Calculated properties

compound & system & functional & remark & calculated band gap [eV] \\
\hline
BaTiO3 perovskite with 2 La on Ba sites and 1 barium vacancy per 8 f.u. & lowest arrangement found, stress-free, space group Cm & DD-PBE0 on r2SCAN+rVV10 geometries & not checked against measurements & 3.6 \\